Computed values

TlSe-type InGaSe2, at 2 GPa by LDA → average volume per atom 22.5 Å3/atom